DFT results

compound, space group, system, functional, remark, result
Al3As3GaP, Cm, "+1.6% uniaxial strain along [010], other dimensions held", SCAN, -, orientationally averaged effective hole mass (harmonic average) 0.233 m₀
Br3Cl3Cs2Sn2, Pmm2, "+2.4% biaxial strain in the (001) plane, other dimensions held", MS2, -, orientationally averaged effective hole mass (harmonic average) 0.176 m₀
GeLi4O6Si, Cm, -1.2% uniaxial strain along [001], DFT-PBEsol, -, "orientationally averaged effective hole mass (harmonic average) 2.404 m₀; E_strained − E_unstrained 0.575 meV/atom; σ (uniaxial, tension positive) -1.249 GPa"
CdTe3Zn2, P3m1, -, DFT (LDA), -, orientationally averaged effective hole mass (harmonic average) 0.183 m₀
InGaAs2, P-4m2, on the lattice of InGaP2, DFT-r2SCAN, -, orientationally averaged effective hole mass (harmonic average) 0.132 m₀
Al4As2PSb, I-4, +2.4% biaxial strain in the (110) plane, DFT-PBEsol, -, orientationally averaged effective hole mass (harmonic average) 0.221 m₀; E_strained − E_unstrained 11.67 meV/atom; mean biaxial stress (tension positive) 3.258 GPa
MoS4W, P-6m2, +0.8% biaxial strain in the (0001) plane, optB88-vdW, -, orientationally averaged effective hole mass (harmonic average) 0.692 m₀
MgSe2Zn, R-3m, -, LAK, doubtful, orientationally averaged effective hole mass (harmonic average) 0.655 m₀
rhombohedral GaLaO3, R-3c, -, DFT-PBE, doubtful, orientationally averaged effective hole mass (harmonic average) 1.374 m₀
Ba2SrSi6N2O12, P3, -, GLLB-SC, -, orientationally averaged effective hole mass (harmonic average) 2.229 m₀
LuO3Sc, R-3c, -, DFT-PBE, -, orientationally averaged effective hole mass (harmonic average) 0.768 m₀
BiLiO2, I41/amd, -, DFT-PBE, -, orientationally averaged effective hole mass (harmonic average) 0.169 m₀
AgAuO, Cmme, -, DFT-PBEsol, -, orientationally averaged effective hole mass (harmonic average) 0.266 m₀
BiCl6K2Li, P4/mmm, -, DFT-r2SCAN, -, orientationally averaged effective hole mass (harmonic average) 0.234 m₀
Ge2SSe, P21/m, "+3.6% biaxial strain in the (001) plane, other dimensions held", rev-vdW-DF2, doubtful, orientationally averaged effective hole mass (harmonic average) 0.680 m₀
Ba2O6PbZr, P4/mmm, +2% uniaxial strain along [001], DFT-r2SCAN, doubtful, orientationally averaged effective hole mass (harmonic average) 0.863 m₀